Computed values

Ru5AlGe4 (P4/mmm) was studied in r2SCAN, where its CIELAB lightness L* equals 72, its CIE a* equals 0.00, its colour coordinate b* equals -6 and its C* (CIELAB color) equals 6.
Within r2SCAN, Sc2RuRh (Fm-3m) is found to have a CIELAB lightness L* of 70, a CIE a* of 5, a colour coordinate b* of 5 and a C* (CIELAB color) of 7.
Within r2SCAN, AgAl5 (P-3m1) is found to have a CIELAB lightness L* of 94, a CIE a* of 0.00, a colour coordinate b* of -1 and a C* (CIELAB color) of 1.
YRh3C (Pm-3m) was studied in r2SCAN, where its CIELAB lightness L* equals 80, its CIE a* equals -6, its colour coordinate b* equals 2 and its C* (CIELAB color) equals 6.
ScZnGa2 (Cmcm) was studied in r2SCAN, where its CIELAB lightness L* equals 79, its CIE a* equals 1, its colour coordinate b* equals -1 and its C* (CIELAB color) equals 2.
Within r2SCAN, TaRh2Ir8 (C2/m) is found to have a CIELAB lightness L* of 88, a CIE a* of 1, a colour coordinate b* of 2 and a C* (CIELAB color) of 2.
Nb3WRe (Cmcm) was studied in r2SCAN, where its CIELAB lightness L* equals 81, its CIE a* equals 2, its colour coordinate b* equals 1 and its C* (CIELAB color) equals 2.
YNiSb2 (P4/nmm) was studied in r2SCAN, where its CIELAB lightness L* equals 73, its CIE a* equals 2, its colour coordinate b* equals -8 and its C* (CIELAB color) equals 8.